Simulation summary

According to r2SCAN, Zn$_{2}$Pt (Fm$\bar{3}$m, cubic) has a lattice constant a of 5.906 Å.